Computed values

[r2SCAN+rVV10] Cl2 adsorbed on bare Ta(110), coverage 0.81 per nm², reacted: split into 2 × Cl (on Ta), 1 Cl-Cl bond opened: QTAIM net charge on the adsorbate's original atoms = -1.45 e, change in work function on adsorption (ΔΦ) = -0.25 eV